Computed values

Formula, Space group, Method, Formation enthalpy [eV/atom]
TaIrCu, Imm2, SevenNet-0 (machine-learned potential), -0.32
LaYTa2O8, C2, r2SCAN, -3.53
ScYSrTe4, No. 10, HSE06, -1.68
LaZnGe, P4/nmm, revTPSS, -0.45